Relaxed structures from a DFT study of these cases:
- bis(ethylcyclopentadienyl)ruthenium adsorbed on a full inhibitor layer of aniline (bound by aniline → C6H6N* + ½ H2; 2.7 per nm²) on bare W(110)
- the reaction Ru(EtCp)2 → C14H17Ru* + H* (by C-H scission; Ru(EtCp)2 = bis(ethylcyclopentadienyl)ruthenium) at a full inhibitor layer of aniline (bound by aniline → C6H6N* + ½ H2; 2.7 per nm²) on bare W(110)
- the reaction [C6H5N]H* + Ru(EtCp)2 → [C6H5N]Ru(EtCp)* + EtCpH (Ru(EtCp)2 = bis(ethylcyclopentadienyl)ruthenium) at a full inhibitor layer of aniline (bound by aniline → C6H6N* + ½ H2; 2.7 per nm²) on bare W(110)
- the reaction Ru(EtCp)2 → Ru(EtCp)* + EtCp* (Ru(EtCp)2 = bis(ethylcyclopentadienyl)ruthenium) at a full inhibitor layer of aniline (bound by aniline → C6H6N* + ½ H2; 2.7 per nm²) on bare W(110)
- bis(ethylcyclopentadienyl)ruthenium adsorbed on a full inhibitor layer of aniline (bound by aniline → C6H6N* + ½ H2; 2.7 per nm²), less one molecule per cell, on bare W(110)
- the reaction Ru(EtCp)2 → C14H17Ru* + H* (by C-H scission; Ru(EtCp)2 = bis(ethylcyclopentadienyl)ruthenium) at a full inhibitor layer of aniline (bound by aniline → C6H6N* + ½ H2; 2.7 per nm²), less one molecule per cell, on bare W(110)

They can include metastable forms and reference structures, such as a clean host or a free molecule. Learned potentials proposed many of the starting structures, and made any amorphous part.

A slab (C38H42N4RuW84), relaxed in r2SCAN+rVV10 with the first 42 atoms held:
169
Lattice="12.9382 0 0 -5.9863 11.47 0 0 0 30" pbc="T T F"
W 3.862 0.273 6
W 11.586 0.819 6
W 6.373 1.365 6
W 1.159 1.912 6
W 8.883 2.458 6
W 3.669 3.004 6
W -1.545 3.55 6
W 6.179 4.096 6
W 0.965 4.643 6
W 8.69 5.189 6
W 3.476 5.735 6
W -1.738 6.281 6
W 5.986 6.827 6
W 0.772 7.374 6
W 8.497 7.92 6
W 3.283 8.466 6
W -1.931 9.012 6
W 5.793 9.558 6
W 0.579 10.104 6
W -4.635 10.651 6
W 3.09 11.197 6
W 0 0 8.235
W 7.724 0.546 8.235
W 2.51 1.092 8.235
W 10.235 1.639 8.235
W 5.021 2.185 8.235
W -0.193 2.731 8.235
W 7.531 3.277 8.235
W 2.317 3.823 8.235
W 10.042 4.37 8.235
W 4.828 4.916 8.235
W -0.386 5.462 8.235
W 7.338 6.008 8.235
W 2.124 6.554 8.235
W -3.09 7.101 8.235
W 4.635 7.647 8.235
W -0.579 8.193 8.235
W 7.145 8.739 8.235
W 1.931 9.285 8.235
W -3.283 9.832 8.235
W 4.441 10.378 8.235
W -0.772 10.924 8.235
W 3.872 0.272 10.444
W 0.76 7.402 10.434
W 3.287 8.453 10.445
W 0.591 10.109 10.433
W 3.112 11.173 10.421
W 11.591 0.84 10.461
W 6.352 1.364 10.466
W 1.153 1.914 10.526
W 8.888 2.463 10.483
W 3.637 3.011 10.479
W -1.549 3.552 10.454
W 6.198 4.075 10.458
W 0.964 4.646 10.495
W 8.698 5.184 10.474
W 3.46 5.744 10.483
W -1.752 6.29 10.48
W 5.994 6.822 10.459
W 8.495 7.922 10.491
W -1.933 9.021 10.484
W 5.808 9.555 10.518
W -4.631 10.65 10.508
W 7.852 0.535 12.597
W 10.262 1.716 12.605
W 4.843 4.87 12.63
W -0.386 5.516 12.56
W 7.301 5.998 12.627
W -0.604 8.246 12.63
W -3.281 9.793 12.639
W 4.404 10.42 12.579
W 2.627 1.061 12.695
W 5.03 2.162 12.653
W -0.171 2.771 12.69
W 7.508 3.28 12.719
W 9.986 4.367 12.673
W 2.069 6.562 12.661
W -3.032 7.108 12.72
W 4.611 7.64 12.707
W 7.094 8.718 12.726
W 1.92 9.245 12.672
W -0.692 10.935 12.701
W 12.786 0.005 12.826
W 2.288 3.899 12.853
N 6.264 2.159 14.376
N 2.704 5.555 14.411
N 1.015 3.127 14.468
N 9.931 5.706 14.461
C 6.6 0.758 14.554
C 4.073 6.003 14.577
C -5.128 10.381 14.625
C -3.771 11.034 14.574
C 1.014 1.725 14.697
C 2.436 10.541 14.687
C 8.016 0.481 14.758
C 2.282 1.021 14.811
C 5.066 4.966 14.799
C 6.471 5.379 14.796
C 6.844 6.773 14.834
C 5.773 7.78 14.83
C 0.057 9.819 14.757
C -0.4 11.205 14.845
H 9.021 5.486 14.851
C 4.38 7.39 14.878
C 1.484 9.466 14.852
C -0.231 1.087 15.011
H -0.693 6.985 15.022
H 7.847 9.355 14.997
H 3.458 10.348 15.036
H -2.991 10.476 15.104
C 6.653 11.148 15.068
H 5.971 2.631 15.233
H 0.623 3.683 15.226
H -0.63 9.088 15.189
H 8.618 1.192 15.316
H 11.865 1.7 15.315
H 7.158 4.691 15.283
H 2.177 5.477 15.281
H 5.984 8.709 15.343
H 4.777 4.114 15.403
H 7.747 7.025 15.383
H 3.652 8.016 15.378
H -1.269 11.465 15.441
H 3.014 1.402 15.515
C -2.056 5.393 15.463
H 1.744 8.62 15.482
H 5.802 10.662 15.527
C -0.872 6.115 15.644
H 3.081 3.303 16.203
H 9.716 3.742 16.194
C 10.626 4.32 16.335
C 0.03 5.765 16.65
H 0.921 6.369 16.796
H 7.189 3.435 16.93
H 6.155 0.954 17.185
C 3.114 3.532 17.257
C -1.414 3.98 17.334
H 3.95 5.612 17.292
C -0.227 4.697 17.498
H 8.125 5.596 17.519
C 6.839 2.986 17.847
C 3.551 4.764 17.832
H 6.441 6.01 17.848
C 6.292 1.673 17.98
H -1.638 3.145 17.989
H 2.289 1.682 18.206
C 2.677 2.684 18.317
H 0.478 4.43 18.275
C 7.434 5.929 18.298
Ru 4.791 3.143 18.618
H 7.756 6.922 18.615
C 6.871 3.607 19.137
C 3.381 4.693 19.251
C 5.981 1.47 19.357
C 2.841 3.396 19.545
C 7.424 4.957 19.472
H 5.552 0.577 19.785
H 8.449 4.835 19.846
H 4.477 6.409 19.823
C 6.338 2.657 20.066
C 3.644 5.813 20.208
H 2.773 6.481 20.21
H 6.848 5.375 20.303
H 2.604 3.018 20.528
H 6.232 2.814 21.13
C 3.936 5.367 21.634
H 4.79 4.688 21.657
H 3.083 4.845 22.069
H 4.158 6.224 22.272

A slab (C38H42N4RuW84), relaxed in r2SCAN+rVV10 with the first 42 atoms held:
169
Lattice="12.9382 0 0 -5.9863 11.47 0 0 0 30" pbc="T T F"
W 3.862 0.273 6
W 11.586 0.819 6
W 6.373 1.365 6
W 1.159 1.912 6
W 8.883 2.458 6
W 3.669 3.004 6
W -1.545 3.55 6
W 6.179 4.096 6
W 0.965 4.643 6
W 8.69 5.189 6
W 3.476 5.735 6
W -1.738 6.281 6
W 5.986 6.827 6
W 0.772 7.374 6
W 8.497 7.92 6
W 3.283 8.466 6
W -1.931 9.012 6
W 5.793 9.558 6
W 0.579 10.104 6
W -4.635 10.651 6
W 3.09 11.197 6
W 0 0 8.235
W 7.724 0.546 8.235
W 2.51 1.092 8.235
W 10.235 1.639 8.235
W 5.021 2.185 8.235
W -0.193 2.731 8.235
W 7.531 3.277 8.235
W 2.317 3.823 8.235
W 10.042 4.37 8.235
W 4.828 4.916 8.235
W -0.386 5.462 8.235
W 7.338 6.008 8.235
W 2.124 6.554 8.235
W -3.09 7.101 8.235
W 4.635 7.647 8.235
W -0.579 8.193 8.235
W 7.145 8.739 8.235
W 1.931 9.285 8.235
W -3.283 9.832 8.235
W 4.441 10.378 8.235
W -0.772 10.924 8.235
W 3.871 0.271 10.444
W 0.76 7.402 10.435
W 3.286 8.452 10.445
W 0.59 10.107 10.434
W 3.114 11.17 10.419
W 11.592 0.84 10.463
W 6.351 1.364 10.463
W 1.153 1.915 10.529
W 8.889 2.464 10.478
W 3.637 3.012 10.482
W -1.55 3.552 10.452
W 6.199 4.078 10.458
W 0.964 4.646 10.497
W 8.696 5.185 10.474
W 3.459 5.744 10.485
W -1.753 6.289 10.479
W 5.995 6.821 10.46
W 8.493 7.922 10.49
W -1.933 9.02 10.485
W 5.809 9.555 10.518
W -4.629 10.653 10.507
W 7.85 0.535 12.581
W 10.259 1.714 12.605
W 4.844 4.87 12.627
W -0.389 5.517 12.558
W 7.3 5.999 12.646
W -0.599 8.24 12.634
W -3.28 9.797 12.642
W 4.406 10.418 12.58
W 2.632 1.064 12.7
W 5.033 2.159 12.651
W -0.176 2.771 12.69
W 7.512 3.285 12.711
W 9.989 4.367 12.671
W 2.072 6.565 12.664
W -3.048 7.107 12.711
W 4.618 7.633 12.712
W 7.096 8.731 12.71
W 1.922 9.247 12.676
W -0.689 10.931 12.7
W 12.792 0.011 12.832
W 2.279 3.903 12.865
N 6.301 2.178 14.36
N 2.676 5.562 14.427
N 9.95 5.688 14.445
N 1.007 3.117 14.469
C 6.641 0.781 14.55
C 4.05 5.988 14.594
C -5.096 10.373 14.626
C -3.742 11.036 14.583
C 8.055 0.496 14.744
C 1.02 1.713 14.692
C 2.468 10.553 14.675
C 2.298 1.027 14.815
C 5.019 4.929 14.806
C 6.432 5.304 14.827
C 5.8 7.72 14.826
C 0.084 9.854 14.789
C -0.364 11.237 14.843
H 9.061 5.441 14.87
C 6.84 6.679 14.868
C 4.395 7.37 14.88
C 1.508 9.489 14.861
C -0.217 1.065 15.022
H 7.884 9.343 14.989
H 3.491 10.355 15.021
H -1.021 7.335 15.09
H -2.959 10.489 15.12
C 6.681 11.127 15.079
H 6.039 2.661 15.221
H 0.612 3.661 15.235
H 8.677 1.211 15.277
H 11.875 1.671 15.325
H 7.109 4.584 15.279
H 2.128 5.536 15.288
H 6.037 8.647 15.331
H -0.601 9.147 15.251
H 4.753 0.041 15.433
H 4.695 4.052 15.356
C -1.98 5.473 15.42
H 7.749 6.917 15.413
H 3.689 8.015 15.386
H 3.018 1.418 15.528
H 1.775 8.641 15.484
H 5.836 10.628 15.535
C -0.969 6.407 15.643
H 10.148 3.589 16.051
C -2.008 4.321 16.225
H 3.122 3.423 16.397
C -0.002 6.2 16.626
H 0.741 6.969 16.806
H 6.178 1.124 17.027
H 7.914 2.759 17.119
C -1.047 4.118 17.203
H 6.577 3.881 17.394
C -0.03 5.055 17.409
H 2.824 6.583 17.378
H 1.5 1.564 17.474
C 2.922 3.298 17.451
H 4.917 5.254 17.469
H -1.082 3.222 17.814
C 7.507 3.496 17.817
H -1.615 10.777 17.84
H 8.221 4.32 17.883
C 5.8 1.023 18.032
C 2.041 2.325 18.018
H 0.716 4.89 18.177
H 4.098 7.498 18.182
C 3.46 6.616 18.265
C 4.296 5.339 18.364
C 4.85 0.048 18.464
C 3.44 4.121 18.506
Ru 4.036 2.039 18.852
H 2.814 6.736 19.138
C 6.199 1.807 19.161
C 7.245 2.877 19.183
H 4.976 5.407 19.219
C 2.001 2.542 19.429
H 8.177 2.45 19.574
C 2.861 3.645 19.728
C 4.655 0.22 19.868
H 6.946 3.653 19.894
H 1.432 1.968 20.145
C 5.482 1.305 20.295
H -1.992 11.11 20.494
H 3.052 4.054 20.71
H 5.558 1.687 21.303

A slab (C24H24N4W84), relaxed in r2SCAN+rVV10 with the first 42 atoms held:
136
Lattice="12.9382 0 0 -5.9863 11.47 0 0 0 25" pbc="T T F"
W 3.862 0.273 6
W 11.586 0.819 6
W 6.373 1.365 6
W 1.159 1.912 6
W 8.883 2.458 6
W 3.669 3.004 6
W -1.545 3.55 6
W 6.179 4.096 6
W 0.965 4.643 6
W 8.69 5.189 6
W 3.476 5.735 6
W -1.738 6.281 6
W 5.986 6.827 6
W 0.772 7.374 6
W 8.497 7.92 6
W 3.283 8.466 6
W -1.931 9.012 6
W 5.793 9.558 6
W 0.579 10.104 6
W -4.635 10.651 6
W 3.09 11.197 6
W 0 0 8.235
W 7.724 0.546 8.235
W 2.51 1.092 8.235
W 10.235 1.639 8.235
W 5.021 2.185 8.235
W -0.193 2.731 8.235
W 7.531 3.277 8.235
W 2.317 3.823 8.235
W 10.042 4.37 8.235
W 4.828 4.916 8.235
W -0.386 5.462 8.235
W 7.338 6.008 8.235
W 2.124 6.554 8.235
W -3.09 7.101 8.235
W 4.635 7.647 8.235
W -0.579 8.193 8.235
W 7.145 8.739 8.235
W 1.931 9.285 8.235
W -3.283 9.832 8.235
W 4.441 10.378 8.235
W -0.772 10.924 8.235
W 3.871 0.272 10.445
W 0.76 7.403 10.433
W 3.287 8.452 10.445
W 0.59 10.108 10.433
W 3.114 11.17 10.419
W 11.592 0.84 10.462
W 6.351 1.363 10.463
W 1.154 1.915 10.527
W 8.889 2.463 10.48
W 3.637 3.012 10.481
W -1.551 3.552 10.452
W 6.2 4.077 10.46
W 0.964 4.646 10.495
W 8.695 5.185 10.479
W 3.46 5.744 10.485
W -1.753 6.291 10.479
W 5.995 6.819 10.462
W 8.492 7.92 10.494
W -1.934 9.022 10.485
W 5.809 9.554 10.518
W -4.628 10.653 10.506
W 7.852 0.532 12.584
W 10.259 1.714 12.605
W 4.845 4.865 12.632
W -0.388 5.517 12.555
W -0.602 8.244 12.629
W -3.282 9.8 12.645
W 4.406 10.415 12.579
W 2.631 1.065 12.7
W 5.034 2.157 12.652
W -0.179 2.77 12.685
W 7.513 3.28 12.713
W 9.99 4.369 12.674
W 7.299 5.995 12.657
W 2.069 6.566 12.659
W -3.039 7.109 12.721
W 4.621 7.629 12.716
W 7.098 8.735 12.704
W 1.924 9.244 12.675
W -0.687 10.931 12.704
W 12.79 0.012 12.83
W 2.276 3.902 12.857
N 6.298 2.157 14.361
N 2.672 5.565 14.413
N 0.996 3.123 14.463
N 9.954 5.704 14.46
C 6.639 0.759 14.551
C 4.048 5.985 14.582
C -5.094 10.381 14.627
C -3.743 11.049 14.587
C 8.055 0.481 14.744
C 1.006 1.72 14.69
C 2.473 10.539 14.674
C 2.287 1.042 14.816
C 4.995 4.911 14.818
C 5.814 7.693 14.821
C 0.093 9.824 14.766
C -0.363 11.21 14.846
C 6.411 5.268 14.852
H 9.055 5.464 14.864
C 6.839 6.636 14.878
C 4.403 7.364 14.88
C 1.518 9.468 14.854
C -0.228 1.068 15.017
H 7.889 9.351 14.99
H 3.497 10.344 15.018
H -0.775 7.115 15.06
H -2.959 10.505 15.124
C 6.677 11.129 15.075
H 6.048 2.643 15.222
H 0.596 3.673 15.219
H -0.594 9.103 15.209
H 8.669 1.195 15.287
H 11.861 1.67 15.321
H 7.081 4.541 15.305
H 2.134 5.506 15.276
H 6.064 8.619 15.324
H 4.636 4.051 15.377
C -2.003 5.409 15.437
H 7.746 6.87 15.428
H 3.707 8.009 15.4
H 4.767 0.002 15.459
H 2.996 1.456 15.528
H 1.783 8.622 15.481
H 5.836 10.624 15.53
C -0.871 6.205 15.637
H 9.885 3.665 16.122
C -2.177 4.291 16.272
C 0.065 5.883 16.621
H 0.906 6.55 16.785
C -1.245 3.975 17.246
C -0.108 4.766 17.426
H -1.403 3.106 17.875
H 0.613 4.524 18.197

A slab (C38H42N4RuW84), relaxed in r2SCAN+rVV10 with the first 42 atoms held:
169
Lattice="12.9382 0 0 -5.9863 11.47 0 0 0 30" pbc="T T F"
W 3.862 0.273 6
W 11.586 0.819 6
W 6.373 1.365 6
W 1.159 1.912 6
W 8.883 2.458 6
W 3.669 3.004 6
W -1.545 3.55 6
W 6.179 4.096 6
W 0.965 4.643 6
W 8.69 5.189 6
W 3.476 5.735 6
W -1.738 6.281 6
W 5.986 6.827 6
W 0.772 7.374 6
W 8.497 7.92 6
W 3.283 8.466 6
W -1.931 9.012 6
W 5.793 9.558 6
W 0.579 10.104 6
W -4.635 10.651 6
W 3.09 11.197 6
W 0 0 8.235
W 7.724 0.546 8.235
W 2.51 1.092 8.235
W 10.235 1.639 8.235
W 5.021 2.185 8.235
W -0.193 2.731 8.235
W 7.531 3.277 8.235
W 2.317 3.823 8.235
W 10.042 4.37 8.235
W 4.828 4.916 8.235
W -0.386 5.462 8.235
W 7.338 6.008 8.235
W 2.124 6.554 8.235
W -3.09 7.101 8.235
W 4.635 7.647 8.235
W -0.579 8.193 8.235
W 7.145 8.739 8.235
W 1.931 9.285 8.235
W -3.283 9.832 8.235
W 4.441 10.378 8.235
W -0.772 10.924 8.235
W 3.871 0.269 10.444
W 11.591 0.844 10.449
W 0.742 7.388 10.442
W 3.283 8.447 10.416
W 3.113 11.182 10.413
W 6.367 1.372 10.48
W 1.156 1.919 10.517
W 8.891 2.476 10.516
W 3.65 3.011 10.476
W -1.542 3.573 10.468
W 6.205 4.076 10.461
W 0.976 4.631 10.475
W 8.691 5.154 10.499
W 3.468 5.737 10.463
W -1.743 6.292 10.491
W 6.001 6.812 10.458
W 8.496 7.915 10.48
W -1.92 9.032 10.49
W 5.805 9.552 10.502
W 0.577 10.092 10.46
W -4.641 10.655 10.497
W 10.292 1.67 12.568
W 5.026 2.193 12.646
W 4.855 4.877 12.645
W -0.455 5.507 12.593
W 2.091 6.554 12.58
W -3.183 7.158 12.592
W 1.897 9.251 12.586
W -3.282 9.824 12.634
W 4.41 10.423 12.559
W 7.847 0.495 12.657
W 2.607 1.053 12.695
W -0.154 2.747 12.677
W 7.277 6.04 12.655
W 4.57 7.667 12.673
W 7.03 8.706 12.735
W -0.75 10.933 12.697
W 7.574 3.209 12.828
W 2.302 3.92 12.83
W 10.04 4.395 12.83
W 6.813 11.46 12.807
W -0.499 8.19 12.917
H -3.08 8.45 13.92
N 6.161 2.153 14.399
N 1.083 3.141 14.417
N 2.58 5.59 14.374
C 6.388 0.729 14.522
H -2.636 5.72 14.484
N 8.852 3.828 14.602
C 3.921 6.074 14.558
C -0.615 6.729 14.635
C 2.104 10.407 14.595
C -3.75 11.041 14.614
C 1.106 1.747 14.652
C -1.536 5.531 14.743
C 6.299 5.473 14.738
C 1.049 9.382 14.732
C -5.113 10.408 14.661
C 7.765 0.349 14.769
C 2.345 1.035 14.827
C 4.904 5.047 14.799
C 6.694 6.881 14.811
C 5.611 7.873 14.831
C -0.34 9.854 14.831
C -0.155 1.139 14.943
H 8.529 4.746 14.885
C 4.226 7.458 14.853
C -0.648 11.266 14.854
H 10.264 1.563 14.989
H 7.82 9.379 15.024
H 3.06 10.137 15.057
C 6.685 11.207 15.056
H 0.668 3.699 15.159
H 1.988 5.612 15.201
H -2.985 10.48 15.151
H -0.936 1.796 15.282
H 5.951 2.631 15.275
H 6.94 4.782 15.258
H 3.471 8.094 15.299
H 5.81 8.81 15.339
H 4.464 0.16 15.37
H 4.613 4.208 15.426
H 7.575 7.106 15.401
H 1.339 8.571 15.373
H -1.038 9.208 15.362
H 8.298 0.923 15.501
H 3.067 1.45 15.525
H 5.808 10.757 15.503
C 9.076 3.139 15.811
C 0.192 6.597 15.847
C 9.883 2.007 15.908
C -1.228 4.802 15.969
H 0.997 7.239 16.164
H -1.704 3.897 16.307
C -0.111 5.415 16.6
H -3.696 9.043 16.578
Ru -1.78 6.739 16.699
H 2.359 4.063 16.874
C 8.497 3.607 17.001
H 7.859 4.483 16.974
C 10.155 1.402 17.128
H 10.803 0.533 17.16
H 1.087 2.897 17.247
H 8.235 6.613 17.196
C -3.253 8.323 17.249
H -1.54 10.452 17.255
H 0.62 9.166 17.449
C 1.593 3.797 17.607
C 9.157 7.032 17.566
C 0.598 4.938 17.836
C -2.067 8.541 18.008
C -1.321 9.832 18.127
C 8.742 2.991 18.22
C 9.59 1.892 18.3
H 1.114 5.793 18.284
C 0.186 9.696 18.298
H 0.659 10.678 18.36
H 2.097 3.54 18.54
C -2.897 6.423 18.504
H -0.152 4.609 18.563
C -1.834 7.347 18.764
H 9.931 5.439 18.935
H -1.734 10.37 18.99
H 8.273 3.384 19.115
H 0.437 9.145 19.207
H 9.798 1.419 19.251
H -1.008 7.18 19.439

A slab (C38H42N4RuW84), relaxed in r2SCAN+rVV10 with the first 42 atoms held:
169
Lattice="12.9382 0 0 -5.9863 11.47 0 0 0 30" pbc="T T F"
W 3.862 0.273 6
W 11.586 0.819 6
W 6.373 1.365 6
W 1.159 1.912 6
W 8.883 2.458 6
W 3.669 3.004 6
W -1.545 3.55 6
W 6.179 4.096 6
W 0.965 4.643 6
W 8.69 5.189 6
W 3.476 5.735 6
W -1.738 6.281 6
W 5.986 6.827 6
W 0.772 7.374 6
W 8.497 7.92 6
W 3.283 8.466 6
W -1.931 9.012 6
W 5.793 9.558 6
W 0.579 10.104 6
W -4.635 10.651 6
W 3.09 11.197 6
W 0 0 8.235
W 7.724 0.546 8.235
W 2.51 1.092 8.235
W 10.235 1.639 8.235
W 5.021 2.185 8.235
W -0.193 2.731 8.235
W 7.531 3.277 8.235
W 2.317 3.823 8.235
W 10.042 4.37 8.235
W 4.828 4.916 8.235
W -0.386 5.462 8.235
W 7.338 6.008 8.235
W 2.124 6.554 8.235
W -3.09 7.101 8.235
W 4.635 7.647 8.235
W -0.579 8.193 8.235
W 7.145 8.739 8.235
W 1.931 9.285 8.235
W -3.283 9.832 8.235
W 4.441 10.378 8.235
W -0.772 10.924 8.235
W 3.88 0.272 10.443
W 3.28 8.455 10.439
W 3.118 11.169 10.418
W 11.6 0.837 10.456
W 6.366 1.374 10.47
W 1.159 1.92 10.518
W 8.89 2.466 10.488
W 3.649 3.013 10.477
W -1.536 3.566 10.45
W 6.201 4.079 10.461
W 0.966 4.641 10.49
W 8.681 5.16 10.477
W 3.461 5.747 10.472
W -1.747 6.287 10.489
W 5.994 6.817 10.46
W 0.74 7.4 10.46
W 8.496 7.914 10.47
W -1.919 9.037 10.483
W 5.81 9.55 10.512
W 0.579 10.091 10.466
W -4.631 10.663 10.49
W 7.862 0.536 12.612
W 10.301 1.668 12.554
W 5.046 2.176 12.649
W 4.854 4.867 12.63
W -0.476 5.497 12.634
W 2.081 6.574 12.595
W -3.168 7.122 12.579
W -3.271 9.84 12.613
W 4.404 10.418 12.589
W 2.636 1.059 12.697
W -0.153 2.768 12.684
W 10.017 4.362 12.703
W 7.299 6.043 12.671
W 4.611 7.64 12.715
W 7.076 8.749 12.696
W 1.912 9.246 12.674
W -0.675 10.933 12.713
W 12.818 0.01 12.823
W 7.566 3.249 12.807
W 2.297 3.914 12.818
W -0.589 8.152 12.883
H -2.423 8.435 13.744
N 2.631 5.555 14.34
N 6.183 2.172 14.403
N 1.078 3.109 14.429
C 6.508 0.773 14.532
C 3.983 6.005 14.546
N 8.946 3.982 14.555
C 2.414 10.626 14.61
C -3.67 11.038 14.583
C 7.926 0.531 14.727
C 1.139 1.707 14.653
C -0.487 6.755 14.737
C -5.014 10.366 14.652
C 2.404 1.027 14.825
C 4.898 4.919 14.8
H 8.595 4.911 14.751
C 6.302 5.245 14.823
H -2.446 5.642 14.803
C 5.783 7.678 14.824
C 1.493 9.535 14.834
C 0.052 9.85 14.799
C 6.789 6.597 14.885
C 4.362 7.374 14.874
C -0.447 11.215 14.86
C -0.097 1.065 14.988
H 7.96 9.338 15.017
H 3.442 10.477 14.975
H 10.336 1.76 15.056
H -2.873 10.473 15.06
C 6.778 11.135 15.086
H 0.683 3.651 15.195
H 2.062 5.501 15.178
C -1.436 5.719 15.176
H -0.885 1.702 15.345
H 5.94 2.632 15.281
H 6.914 4.478 15.267
H 6.051 8.601 15.328
H -0.579 9.118 15.302
H 4.664 0.002 15.443
H 8.443 1.22 15.368
H 4.524 4.06 15.35
H 3.673 8.039 15.379
H 3.121 1.434 15.533
H 7.673 6.787 15.489
H 1.825 8.8 15.549
H 5.922 10.652 15.54
C 9.242 3.426 15.807
C 0.513 6.698 15.798
H 1.407 7.288 15.843
C 10.002 2.267 15.959
C -0.966 5.037 16.352
H 2.562 3.978 16.732
C 0.27 5.635 16.733
H -2.413 9.861 16.725
H -1.457 4.227 16.869
H 8.222 4.979 16.903
Ru -1.298 7.097 16.89
C 8.787 4.055 16.979
H 8.785 7.837 17.145
C 10.307 1.75 17.21
H 10.907 0.85 17.285
H 1.213 3.073 17.423
C -2.263 9.023 17.385
H 0.116 10.366 17.428
C 1.907 3.899 17.603
C -3.188 7.957 17.615
C 1.151 5.204 17.87
H 1.631 8.424 17.924
H 1.86 6.006 18.094
C 9.076 3.532 18.231
C -1.122 8.843 18.225
C 9.845 2.38 18.361
C 0.023 9.799 18.358
H 2.525 3.631 18.463
C -2.623 7.106 18.609
C 1.357 9.146 18.695
H 0.534 5.073 18.764
H 2.148 9.896 18.759
H -3.061 6.2 18.998
C -1.35 7.646 18.979
H 8.705 4.037 19.115
H -0.228 10.529 19.138
H 10.079 1.979 19.339
H 1.32 8.617 19.65
H -0.675 7.218 19.705

A slab (C38H42N4RuW84), relaxed in r2SCAN+rVV10 with the first 42 atoms held:
169
Lattice="12.9382 0 0 -5.9863 11.47 0 0 0 30" pbc="T T F"
W 3.862 0.273 6
W 11.586 0.819 6
W 6.373 1.365 6
W 1.159 1.912 6
W 8.883 2.458 6
W 3.669 3.004 6
W -1.545 3.55 6
W 6.179 4.096 6
W 0.965 4.643 6
W 8.69 5.189 6
W 3.476 5.735 6
W -1.738 6.281 6
W 5.986 6.827 6
W 0.772 7.374 6
W 8.497 7.92 6
W 3.283 8.466 6
W -1.931 9.012 6
W 5.793 9.558 6
W 0.579 10.104 6
W -4.635 10.651 6
W 3.09 11.197 6
W 0 0 8.235
W 7.724 0.546 8.235
W 2.51 1.092 8.235
W 10.235 1.639 8.235
W 5.021 2.185 8.235
W -0.193 2.731 8.235
W 7.531 3.277 8.235
W 2.317 3.823 8.235
W 10.042 4.37 8.235
W 4.828 4.916 8.235
W -0.386 5.462 8.235
W 7.338 6.008 8.235
W 2.124 6.554 8.235
W -3.09 7.101 8.235
W 4.635 7.647 8.235
W -0.579 8.193 8.235
W 7.145 8.739 8.235
W 1.931 9.285 8.235
W -3.283 9.832 8.235
W 4.441 10.378 8.235
W -0.772 10.924 8.235
W 3.863 0.266 10.433
W -1.548 3.549 10.445
W 6.208 4.092 10.429
W 0.765 7.402 10.432
W 3.288 8.455 10.445
W 0.582 10.12 10.444
W 11.583 0.837 10.465
W 6.363 1.348 10.47
W 1.154 1.911 10.532
W 8.882 2.46 10.48
W 3.664 2.997 10.507
W 0.975 4.639 10.497
W 8.707 5.201 10.463
W 3.463 5.742 10.494
W -1.746 6.281 10.47
W 5.991 6.825 10.463
W 8.493 7.92 10.483
W -1.934 9.015 10.472
W 5.799 9.561 10.521
W -4.637 10.656 10.496
W 3.094 11.18 10.462
W 10.255 1.702 12.582
W 5.054 2.148 12.619
W 7.524 3.305 12.589
W 4.889 4.827 12.646
W -0.379 5.507 12.552
W -0.601 8.19 12.623
W 1.923 9.255 12.646
W -3.275 9.788 12.619
W 4.38 10.423 12.637
W 2.618 1.032 12.706
W -0.181 2.771 12.693
W 10.034 4.388 12.683
W 7.306 6.032 12.66
W 2.079 6.55 12.673
W -3.056 7.112 12.7
W 4.625 7.62 12.715
W 7.082 8.755 12.692
W -0.713 10.926 12.701
W 12.782 0.021 12.841
W 7.791 0.588 12.764
W 2.287 3.883 12.878
N 2.629 5.539 14.437
N -2.963 5.716 14.433
N 1.025 3.08 14.461
C 0.205 9.553 14.504
C 4.015 5.916 14.598
C -5.132 10.355 14.604
C 2.483 10.481 14.586
C -3.77 10.999 14.572
C 1.023 1.679 14.701
C 6.354 5.114 14.739
C 2.294 0.985 14.822
C 4.929 4.804 14.805
C 6.84 6.472 14.849
C 5.843 7.558 14.828
H -0.413 8.675 14.797
C 1.638 9.293 14.751
C 7.889 0.34 14.942
H 9.07 5.559 14.868
C 4.426 7.28 14.889
H 7.842 9.31 14.929
H 3.543 10.362 14.897
C -0.401 10.864 14.885
C -0.221 1.042 15.034
H 6.985 4.309 15.115
H -3.005 10.431 15.106
C 6.659 11.106 15.088
H 0.656 3.651 15.217
H 11.868 1.646 15.334
H 2.078 5.553 15.294
H 6.133 8.471 15.336
H 8.588 1 15.429
H 4.6 3.943 15.38
H 3.757 7.955 15.408
C 6.514 0.383 15.498
H 3.041 1.376 15.505
H -1.57 3.764 15.53
C -2.007 5.845 15.494
H 7.719 6.662 15.462
H 1.899 8.51 15.456
H 5.812 10.606 15.537
H -1.321 10.782 15.459
H 8.805 3.072 15.59
H -2.324 7.944 15.738
C -1.34 4.721 15.984
C -1.777 7.079 16.103
N 6.095 1.197 16.393
C 8.658 3.108 16.664
C -0.429 4.837 17.031
H 7.912 5.192 17.009
C -0.851 7.2 17.133
H 4.259 0.877 17.228
H 2.924 3.144 17.198
H 9.274 1.057 17.392
H 0.059 3.949 17.424
C 8.216 4.238 17.412
C 8.897 2.047 17.604
C -0.164 6.081 17.594
H -0.661 8.172 17.572
Ru 6.83 2.482 17.722
C 3.693 2.822 17.893
C 4.012 1.399 18.175
H 0.554 6.175 18.4
H -0.762 10.291 18.384
H 0.925 10.768 18.443
C 4.556 3.646 18.541
H 4.563 4.728 18.482
H 3.191 0.853 18.662
C 8.214 3.903 18.784
C 8.61 2.535 18.927
C 5.259 1.486 19.033
C 0.05 10.559 19.063
C 5.491 2.858 19.332
H 7.911 4.556 19.59
H 0.259 9.699 19.704
C 5.656 0.319 19.883
H 11.052 1.702 19.87
H 8.735 0.745 20.057
C 8.908 1.816 20.198
H 5.986 3.232 20.22
H 4.816 0.058 20.545
H 6.483 0.601 20.539
C 10.357 2.055 20.634
H 10.545 3.119 20.787
H 8.226 2.148 20.985
H 10.578 1.53 21.565
